First-principles data

| Compound | System | Method | Remark | ΔE$_{uptake}$ of the ligand [eV] |
|---|---|---|---|---|
| ScF$_3$(100) surface at a six-coordinate site | reaction ScBr2* + F* + SiBr4(g) → ScBr3* + SiFBr3(g) at a top Sc atom (originally bonded to 6 F), 1.62 nm² slab cell | r2SCAN+rVV10 | not checked against measurements; a state may be metastable | 0.10 |
| fluorinated α-Al$_2$O$_3$(0001) with 15.3 F/nm² | reaction Al(SCH3)2* + F* + CH3SH(g) → Al(SCH3)3* + HF(g) at a top Al atom (originally bonded to 3 O and 3 F), 1.37 nm² slab cell | RPBE//r2SCAN+rVV10 | not checked against measurements; a state may be metastable | 0.79 |
| LaCl$_3$ (10$\bar{1}$0) | reaction La(CF3COO)2* + Cl* + CF3COOH(g) → La(CF3COO)3* + HCl(g) at a top La atom (originally bonded to 8 Cl), 1.96 nm² slab cell | r2SCAN+rVV10 | not checked against measurements | -0.18 |
| Ni(111) slab with an adatom | reaction Ni* + CO(g) → Ni(CO)* at the added Ni atom (originally bonded to 3 Ni), 1.30 nm² slab cell | RPBE//r2SCAN+rVV10 | not checked against measurements | -1.14 |
| clean β-Ga$_2$O$_3$(010) | reaction Ga(dmae)2* + Hdmae(g) → Ga(dmae)3* + H* (on O) (dmae = 2-dimethylaminoethoxide) at a top Ga atom (originally bonded to 3 O), 1.37 nm² slab cell | RPBE//r2SCAN+rVV10 | not checked against measurements; a state may be metastable; crowded by its periodic images; the surface is metastable, as it has a lower form | 0.78 |
| (110) facet of α-PdCl$_2$ | reaction Pd(OCH3)* + Cl* + CH3OH(g) → Pd(OCH3)2* + HCl(g) at a top Pd atom (originally bonded to 4 Cl), 1.55 nm² slab cell | RPBE//r2SCAN+rVV10 | not checked against measurements | 0.80 |
| MgF$_2$ (110) | reaction Mg* + F* + Zn(C2H5)2(g) → Mg(C2H5)* + ZnF(C2H5)(g) at a top Mg atom (originally bonded to 5 F), 1.58 nm² slab cell | RPBE//r2SCAN+rVV10 | not checked against measurements | 2.60 |
| alpha-AlF$_3$ (01$\bar{1}$2), 6-fold coordinated site | reaction AlBr2* + F* + HBr(g) → AlBr3* + HF(g) at a top Al atom (originally bonded to 6 F), 1.92 nm² slab cell | rev-vdW-DF2//r2SCAN+rVV10 | not checked against measurements; a state may be metastable | 1.68 |
| a-SiO$_2$ carrying 1.4 free OH nm⁻² | reaction Si(Me2amd)* + H(Me2amd)(g) → Si(Me2amd)2* + H* (on O) (Me2amd = N,N'-dimethylacetamidinate) at a top Si atom (originally bonded to 4 O), 1.45 nm² slab cell | r2SCAN+rVV10 | not checked against measurements; a state may be metastable; another Si also takes a fifth neighbour, which the equation doesn't show; one patch of a glass that a learned potential made; the site is in a strained three-membered ring; the surface is metastable, as it has a lower form | -0.10 |
| β-ZrF$_4$ (100) surface | reaction Zr(CH3COO)2* + F* + CH3COOH(g) → Zr(CH3COO)3* + HF(g) at a top Zr atom (originally bonded to 6 F), 1.54 nm² slab cell | RPBE//r2SCAN+rVV10 | not checked against measurements | 0.44 |
| glassy ZrF$_4$ | reaction Zr* + F* + Si(CH3)3(OCH3)(g) → Zr(OCH3)* + SiF(CH3)3(g) at a top Zr atom (originally bonded to 6 F), 1.39 nm² slab cell | HSE06-D3(BJ)//r2SCAN+rVV10 | not checked against measurements; one site of one small amorphous model | -0.53 |
| GaF3(01-12) with one added GaF3 unit | reaction Ga* + F* + SiI4(g) → GaI* + SiFI3(g) at the added Ga atom (originally bonded to 6 F), 2.01 nm² cell | r2SCAN+rVV10 | not checked against measurements | -1.05 |